First-principles data

At the hybrid DFT (HSE06) level, Tl3Ga3(TeO6)(AsO4)2 (space group P321) shows a calculated minimum vertical gap between the valence and conduction bands of 3.62 eV, a calculated fundamental gap including spin–orbit effects of 3.57 eV, a ρ_calc of 6.39 g/cm³ and a decomposition energy (negative if stable) of 18 meV atom⁻¹.